When fluorine substituted on the oxygen site at the 180° domain wall on (010) in ferroelectric Pca2_1 HfO2 (same tetragonal distortion in both domains, no polar-layer offset, q = +1, defect at nonpolar parent coordinates (0.25, 0.75, 0.25), 3-coordinate O site, 53 Å² of DW per defect, DW motion without O leaving its cation tetrahedron) is calculated with r²SCAN on r²SCAN+rVV10 geometries (remark: not checked against measurements; uncorrected for its images' field, which can attract the wall), the domain-wall step barrier through the defect, easier direction is 0.314 eV, the E_a for the wall step through the defect, harder direction is 0.315 eV, the E_a for domain-wall motion past the defect (overall, easy direction) is 0.319 eV and the maximum cumulative energy rise as the domain wall passes the defect, harder direction is 0.322 eV.

We ran HSE06 on r²SCAN+rVV10 geometries on an O-site vacancy at the (010)-plane 180° domain wall in Pca2₁ orthorhombic ZrO2 (Pbca-like wall, tetragonal mode reversed, polar layers in registry, charge state 0, defect at (0.25, 0.75, 0.25) in the nonpolar parent cell, 3-fold coordinated O site, one defect per 54 Å² of wall, wall motion with O passing through the cation plane) (remark: not checked against measurements) and found that its domain-wall step barrier through the defect, easier direction is 0.675 eV, its E_a for the wall step through the defect, harder direction is 0.726 eV, its E_a for domain-wall motion past the defect (overall, easy direction) is 0.805 eV, its maximum cumulative energy rise as the domain wall passes the defect, harder direction is 0.818 eV and its E_b of the pristine domain wall (same wall area) is 0.768 eV.

When Al in place of Hf paired with a vacancy of O at the 180° domain wall on (010) in polar orthorhombic (Pca21) HfO2 (with the tetragonal pattern reversed and the polar layers in register, which is locally Pbca, charge +1, defect at (0, 0, 0) and (0.25, -0.25, -0.25) of the non-polar parent's cell, 3-fold O site, one defect per 53 Å² of wall, wall moving with oxygen staying in its cation tetrahedron) is calculated with r²SCAN+rVV10 (remark: not checked against measurements; uncorrected for its images' field, which can attract the wall), the domain-wall step barrier through the defect, easier direction is 0.946 eV, the E_a for the wall step through the defect, harder direction is 1.164 eV, the E_a for domain-wall motion past the defect (overall, easy direction) is 2.124 eV and the maximum cumulative energy rise as the domain wall passes the defect, harder direction is 2.453 eV.

When Nb in place of Zr at the 180° domain wall on (010) in polar orthorhombic (Pca21) ZrO2 (with the tetragonal pattern reversed and the polar layers in register, which is locally Pbca, charge +1, defect at (0, 0, 0) of the non-polar parent's cell, one defect per 54 Å² of wall, wall moving with oxygen crossing the cation plane) is calculated with HSE06 on r²SCAN+rVV10 geometries (remark: not checked against measurements; uncorrected for its images' field, which can attract the wall), the domain-wall step barrier through the defect, easier direction is 0.790 eV, the E_a for the wall step through the defect, harder direction is 0.806 eV, the E_a for domain-wall motion past the defect (overall, easy direction) is 0.894 eV and the maximum cumulative energy rise as the domain wall passes the defect, harder direction is 0.895 eV.

We ran HSE06 on r²SCAN+rVV10 geometries on wurtzite ZnO with Co replacing Zn at the 180° domain wall on (21-30) (IDB* inversion domain boundary, kinks every 2½ unit cells, wall step by motion of these kinks, defect charge 0, 1 defect per 89 Å² of wall) (remark: not checked against measurements) and found that its domain-wall step barrier through the defect, easier direction is 0.577 eV, its E_a for the wall step through the defect, harder direction is 0.578 eV, its E_a for domain-wall motion past the defect (overall, easy direction) is 0.581 eV, its maximum cumulative energy rise as the domain wall passes the defect, harder direction is 0.581 eV and its E_b of the pristine domain wall (same wall area) is 0.486 eV.

When an oxygen vacancy located in the (100) 180° domain wall of tetragonal BaTiO3 (under SrTiO3 epitaxial constraint on a and b, charge state +2, defect at (0, 0.5, 0.5) in paraelectric-cell coordinates, wall area per defect 65 Å², wall advancing as a flat plane) is calculated with LDA on r²SCAN+rVV10 geometries (remark: not checked against measurements; uncorrected for its images' field, which can attract the wall; may not be converged with the cell's length), the domain-wall step barrier through the defect, easier direction is 0.304 eV, the E_a for the wall step through the defect, harder direction is 0.340 eV, the E_a for domain-wall motion past the defect (overall, easy direction) is 0.399 eV and the maximum cumulative energy rise as the domain wall passes the defect, harder direction is 0.399 eV.

We ran r²SCAN+rVV10 on an O-site vacancy at the (010)-plane 180° domain wall in Pca2₁ orthorhombic HfO2 (Pbca-like wall, tetragonal mode reversed, polar layers in registry, charge state +2, defect at (0.25, 0.75, 0.25) in the nonpolar parent cell, 3-fold coordinated O site, one defect per 53 Å² of wall, wall motion with O passing through the cation plane) (remark: not checked against measurements; uncorrected for its images' field, which can attract the wall) and found that its domain-wall step barrier through the defect, easier direction is 0.992 eV, its E_a for the wall step through the defect, harder direction is 1.078 eV, its E_a for domain-wall motion past the defect (overall, easy direction) is 1.132 eV and its maximum cumulative energy rise as the domain wall passes the defect, harder direction is 1.132 eV.

We ran r²SCAN+rVV10 on a missing Al atom at the 180° domain boundary on (10-10) in wurtzite-phase AlN (IDB* zigzag wall, q = -3, 93 Å² of wall per defect, wall kept planar as it moves) (remark: not checked against measurements; uncorrected for its images' field, which can attract the wall) and found that its domain-wall step barrier through the defect, easier direction is 1.594 eV, its E_a for the wall step through the defect, harder direction is 2.591 eV, its E_a for domain-wall motion past the defect (overall, easy direction) is 3.804 eV and its maximum cumulative energy rise as the domain wall passes the defect, harder direction is 3.970 eV.

When lanthanum substituted on the hafnium site at the 180° domain wall on (010) in ferroelectric Pca2_1 HfO2 (tetragonal mode in antiphase across the wall, in-register polar layers (Pbca-like), -1 charge state, defect position (0, 0, 0) in nonpolar parent cell units, one defect every 106 Å² of wall, wall motion via oxygen crossing the cation layer) is calculated with LDA on r²SCAN+rVV10 geometries (remark: not checked against measurements; uncorrected for its images' field, which can attract the wall), the domain-wall step barrier through the defect, easier direction is 1.507 eV, the E_a for the wall step through the defect, harder direction is 1.619 eV, the E_a for domain-wall motion past the defect (overall, easy direction) is 1.672 eV and the maximum cumulative energy rise as the domain wall passes the defect, harder direction is 1.749 eV.

When Si in place of Hf at the 180° domain wall on (010) in polar orthorhombic (Pca21) Hf0.5Zr0.5O2 (with the tetragonal pattern kept and the polar layers in register, cations ordered in planes that alternate along c, charge 0, defect at (0, 0, 0) of the non-polar parent's cell, one defect per 53 Å² of wall, wall moving with oxygen staying in its cation tetrahedron) is calculated with LDA on r²SCAN+rVV10 geometries (remark: not checked against measurements; the defect partly reverses its neighbours), the domain-wall step barrier through the defect, easier direction is 0.104 eV, the E_a for the wall step through the defect, harder direction is 0.426 eV, the E_a for domain-wall motion past the defect (overall, easy direction) is 1.131 eV and the maximum cumulative energy rise as the domain wall passes the defect, harder direction is 1.131 eV.

We ran HSE06 on r²SCAN+rVV10 geometries on Ce in place of Hf at the 180° domain wall on (010) in polar orthorhombic (Pca21) HfO2 (with the tetragonal pattern reversed and the polar layers in register, which is locally Pbca, charge 0, defect at (0, 0, 0) of the non-polar parent's cell, one defect per 53 Å² of wall, wall moving with oxygen crossing the cation plane) (remark: not checked against measurements) and found that its domain-wall step barrier through the defect, easier direction is 1.000 eV, its E_a for the wall step through the defect, harder direction is 1.040 eV, its E_a for domain-wall motion past the defect (overall, easy direction) is 1.027 eV, its maximum cumulative energy rise as the domain wall passes the defect, harder direction is 1.040 eV and its E_b of the pristine domain wall (same wall area) is 0.930 eV.

We ran HSE06 on r²SCAN+rVV10 geometries on a vacancy of O at the 180° domain wall on (110) in polar orthorhombic (Pca21) Hf0.5Zr0.5O2 (with the tetragonal pattern reversed and the polar layers in register, cations ordered in planes that alternate along c, charge 0, defect at (0.25, 0.25, 0.25) of the non-polar parent's cell, 4-fold O site, one defect per 74 Å² of wall, wall moving with oxygen crossing the cation plane) (remark: not checked against measurements; depends on the cell's width) and found that its domain-wall step barrier through the defect, easier direction is 0.250 eV, its E_a for the wall step through the defect, harder direction is 0.289 eV, its E_a for domain-wall motion past the defect (overall, easy direction) is 0.316 eV, its maximum cumulative energy rise as the domain wall passes the defect, harder direction is 0.342 eV and its E_b of the pristine domain wall (same wall area) is 0.283 eV.